Computed values

rutile titanium dioxide, vanadium atom occupying a Ti lattice site, charge 0, spin 1/2, about C2v symmetry, nucleus: Ti with 6 O at 1.90 to 2.01 Å, 2.92 Å from the atom with the most spin, mean of 2 alike by HSE06 hybrid DFT (remark: hardly checked against measurements for such a metal; its structure isn't quite that of the measured centre) → ⁴⁷Ti isotropic hyperfine coupling constant -5.40 MHz, ⁴⁷Ti anisotropic hyperfine coupling b (A∥ = a + 2b) 0.19 MHz